gas-phase reaction SnCl3(acac) → SnCl2(acac) + Cl, acac: acetylacetonato by a collision-limit estimate on r²SCAN-D4//PBE0-D3(BJ) (remark: not checked against measurements) -> upper-limit estimate of log10(k∞ / s⁻¹) at T = 200 °C -19.9, upper-limit estimate of log10(k∞ / s⁻¹) at T = 300 °C -13.5, upper-limit estimate of log10(k∞ / s⁻¹) at T = 400 °C -8.9
rutile SnO2 (P42/mnm), C substitutional on Sn (CSn), neutral, off-site C, vacancy–interstitial-like, defect concentration 1×10²⁰ cm⁻³ by r²SCAN + T-matrix and Boltzmann transport (remark: this method missed its lab check) -> mean defect-induced phonon scattering rate at 1.5 THz 7.9 ns⁻¹, mean defect-induced phonon scattering rate at 2 THz 32 ns⁻¹, mean defect-induced phonon scattering rate at 3 THz 160 ns⁻¹, mean defect-induced phonon scattering rate at 4 THz 140 ns⁻¹, mean defect-induced phonon scattering rate at 6 THz 200 ns⁻¹, mean defect-induced phonon scattering rate at 8 THz 140 ns⁻¹
the reaction BH3* → BH2* + H* on Mo(110) precovered with 10.7 O per nm², 1.12 nm² cell by RPBE//rev-vdW-DF2 (remark: the layer has a lower arrangement that the search missed; the barrier may be far too high, as the path may not begin at the reactant's lowest pose; the layer rearranges into a higher form than its reference, and a lower one may exist; the barrier may be too low, as DFT didn't follow the whole path; any barrier to entering the layer is left out) -> ETS relative to the gas-phase reactant -0.49 eV
gaseous InOBr, name: bromooxoindium by ωB97X-D3(BJ) -> harmonic frequency 1 of 4 (lowest to highest) 124 cm⁻¹, harmonic frequency 2 of 4 (lowest to highest) 125 cm⁻¹, harmonic frequency 3 of 4 (lowest to highest) 287 cm⁻¹, harmonic frequency 4 of 4 (lowest to highest) 826 cm⁻¹
pristine NiAl (110) facet, surface Al atom (bonded to 6 Ni and 4 Al, and to Cl of the adsorbate; level with the adsorbate-free surface's top heavy atom; one of 2 alike) beside reacted SOCl2 (split into OS (on Al and Ni) and 2 × Cl (on Al and Ni)), surface concentration Γ = 1.08 nm⁻² by r²SCAN ΔSCF on r²SCAN+rVV10 geometries (remark: its lab check passed, but had no case like this; its calibration, in a metal, may not carry over; other products may be lower) -> Fermi-referenced Al 2p3/2 XPS binding energy calibrated to a single measured peak 72.58 eV
the aqueous equilibrium [ReO2(O2)(OH)(H2O)] + H2O2 ⇌ [ReO3(HO2)(H2O2)(H2O)], ligand, in any protonation state: peroxide by ωB97M-V/SMD//B3LYP-D4 with 12 explicit outer waters (remark: not checked against measurements, and ωB97M-V/SMD's mean absolute error on binding constants is 1.8 log units; a species may have a lower form; a species often fell apart among outer waters) -> logarithm of the equilibrium constant (log_10 K) at 25 °C 1.6, standard Gibbs free energy of reaction at 25 °C -9.1 kJ mol⁻¹
reaction of H3PO4 with Sc(OH)F(H2O)–OSc(OH)2(H2O) (model compound for Sc2O3) that cleaves the Sc–O linkage in aqueous solution, 1 M etchant, 3 more waters treated explicitly, bond from the metal to the incoming group forms first by ωB97M-V/C-PCM//B3LYP-D4 (remark: this method missed its lab check; in ωB97M-V/SMD it lies below a neighboring minimum, so is no barrier from that side; includes the metal's uptake of water; the metal may hold too few waters; forms with a further bridge, which can be much lower, were left out) -> free energy of the hydrogen-transfer transition state TS2 with respect to the isolated reactants at 25 °C -127.5 kJ mol⁻¹, ΔG(TS3, Sc–O cleavage) vs. separated reactants at 25 °C -114.1 kJ mol⁻¹
tetragonal Pd2YSi2 (I4/mmm), r²SCAN geometry by PBEsol + Boltzmann transport with a constant relaxation time (remark: the same calculation in r2SCAN missed its lab check on Hall coefficients for a constant mean free path) -> ordinary RH (B ∥ a, B → 0, 295 K) 1.16 ×10⁻¹⁰ m³/C, weak-field ordinary Hall constant at 295 K for a c-axis field (positive if hole-like) -1.17 ×10⁻¹⁰ m³/C, direction-averaged initial slope dρ_H/dB of the ordinary Hall resistivity at 295 K (negative if electron-like) 0.384 ×10⁻¹⁰ m³/C